Calculated properties

formula & symmetry & functional & remark & result \\
\hline
Al$_2$GaW & I4/mmm & HSE06 & doubtful: the cell is unstable against strain in DFT & elastic constant C11 160.9 GPa; elastic constant C12 219.7 GPa; elastic constant C13 96.68 GPa; elastic constant C33 294.6 GPa; elastic constant C44 87.10 GPa \\
LuSc$_2$LaO$_6$ & P3m1 & MACE-MPA-0 (machine-learned potential) & doubtful: the cell is unstable against strain in DFT & elastic constant C11 201.2 GPa; elastic constant C12 138.4 GPa; elastic constant C13 89.31 GPa; elastic constant C33 149.8 GPa; elastic constant C44 70.86 GPa \\
BeO2 & Pa-3 & SevenNet-0 (machine-learned potential) & - & elastic constant C11 171.4 GPa; elastic constant C12 186.2 GPa; elastic constant C44 60.80 GPa \\
MnNa$_3$H$_6$ & R$\bar{3}$ & PBEsol & doubtful: the cell is unstable against strain in DFT & elastic constant C11 -27.88 GPa; elastic constant C12 111.2 GPa; elastic constant C13 21.23 GPa; elastic constant C33 64.91 GPa; elastic constant C44 -307.6 GPa \\